Simulation summary

rev-vdW-DF2 run on α-cristobalite SiO2(101) surface with 4.9 single silanol groups per nm², band of the O-H stretch of hydrogen-bonded OH bonded to La and Si (the lower in wavenumber of 2 such; one mode per cell) at the reacting site before the step La-O-H* + Hf(NMe2)4 → La-O-Hf(NMe2)3* + HNMe2 (earlier: LaCp3 binds at O-H and loses Cp as CpH, then H2O replaces the grafted group's Cp with OH, releasing CpH (twice)), lateral cell size 1.6 nm² (remark: other bonds also changed, which the equation doesn't show) finished: mean length of the stretching bonds = 1.018 Å